Computed values

We ran r2SCAN meta-GGA on a (10-10) slab of Ca3PdAl3Ge2 (P-62m, No. 189) (t_film = 6.0 Å) and found that its average nearest-neighbor distance is 2.785 angstrom, its geometric slab thickness excluding atomic radii is 5.241 angstrom and its smallest interatomic separation is 2.673 angstrom.
When a (010) slab of YHfNi2Al4 (Amm2, No. 38) (t_film = 4.1 Å) is calculated with r2SCAN meta-GGA, the average nearest-neighbor distance is 2.493 angstrom, the geometric slab thickness excluding atomic radii is 2.357 angstrom and the smallest interatomic separation is 2.379 angstrom.
We ran r2SCAN meta-GGA on a (001) slab of layered perovskite Sr2RuO4 (t_film = 12.7 Å) and found that its average nearest-neighbor distance is 2.146 angstrom, its geometric slab thickness excluding atomic radii is 10.53 angstrom and its smallest interatomic separation is 1.926 angstrom.
When a (110) slab of TiNb2Cu (P4mm, No. 99) (t_film = 6.9 Å) is calculated with r2SCAN meta-GGA, the average nearest-neighbor distance is 2.663 angstrom, the geometric slab thickness excluding atomic radii is 4.592 angstrom and the smallest interatomic separation is 2.622 angstrom.
When a (001) slab of ScZr2P (Cmcm, No. 63) (t_film = 12.5 Å) is calculated with r2SCAN meta-GGA, the average nearest-neighbor distance is 2.668 angstrom, the geometric slab thickness excluding atomic radii is 11.57 angstrom and the smallest interatomic separation is 2.584 angstrom.
When a (0001) slab of Ni3Sn-type La3Al (t_film = 13.4 Å) is calculated with r2SCAN meta-GGA, the average nearest-neighbor distance is 3.254 angstrom, the geometric slab thickness excluding atomic radii is 10.87 angstrom and the smallest interatomic separation is 3.228 angstrom.
When a two-dimensional crystal of TiVSnS6 (R3, No. 146) (2 monolayers) is calculated with r2SCAN+D3(BJ), the average nearest-neighbor distance is 2.342 angstrom, the thickness t measured between outermost atomic centres is 8.440 angstrom and the mean layer spacing is 5.658 angstrom.
When a (001) slab of WRh3 (Pmmn, No. 59) (t_film = 4.7 Å) is calculated with r2SCAN meta-GGA, the average nearest-neighbor distance is 2.574 angstrom, the geometric slab thickness excluding atomic radii is 2.999 angstrom and the smallest interatomic separation is 2.555 angstrom.
When a (11-20) slab of Mg4Ag3Ge (R-3m, No. 166) (t_film = 4.7 Å) is calculated with r2SCAN meta-GGA, the average nearest-neighbor distance is 2.793 angstrom, the geometric slab thickness excluding atomic radii is 2.609 angstrom and the smallest interatomic separation is 2.780 angstrom.
We ran r2SCAN meta-GGA on a (0001) slab of CsMo3S3 (P63/m, No. 176) (t_film = 11.0 Å) and found that its average nearest-neighbor distance is 2.620 angstrom, its geometric slab thickness excluding atomic radii is 8.840 angstrom and its smallest interatomic separation is 2.440 angstrom.
We ran r2SCAN meta-GGA on a (010) slab of Sc6PtCu5 (Cmmm, No. 65) (t_film = 13.6 Å) and found that its average nearest-neighbor distance is 2.691 angstrom, its geometric slab thickness excluding atomic radii is 11.61 angstrom and its smallest interatomic separation is 2.638 angstrom.
We ran r2SCAN meta-GGA on the (10-10) surface of Y3PtPd2Sn3 (P-62m) (6.4 Å film) and found that its average nearest-neighbor distance is 2.791 angstrom, its geometric slab thickness excluding atomic radii is 4.934 angstrom and its smallest interatomic separation is 2.694 angstrom.
When a (100) slab of PbTe2 (I4/mcm, No. 140) (t_film = 13.8 Å) is calculated with r2SCAN meta-GGA, the average nearest-neighbor distance is 2.959 angstrom, the geometric slab thickness excluding atomic radii is 12.43 angstrom and the smallest interatomic separation is 2.775 angstrom.
When a (110) slab of Sc5IrIn4 (P4/mmm, No. 123) (t_film = 8.9 Å) is calculated with DFT (PBEsol), the average nearest-neighbor distance is 2.950 angstrom, the geometric slab thickness excluding atomic radii is 6.972 angstrom and the smallest interatomic separation is 2.583 angstrom.
We ran r2SCAN meta-GGA on a (101) slab of NiCu4 (I4/mmm, No. 139) (t_film = 5.0 Å) and found that its average nearest-neighbor distance is 2.399 angstrom, its geometric slab thickness excluding atomic radii is 4.437 angstrom and its smallest interatomic separation is 2.343 angstrom.
When a (100) slab of VCoPtPd (I-4m2, No. 119) (t_film = 5.6 Å) is calculated with DFT (PBEsol) (remark: doubtful), the average nearest-neighbor distance is 2.574 angstrom, the geometric slab thickness excluding atomic radii is 3.859 angstrom and the smallest interatomic separation is 2.539 angstrom.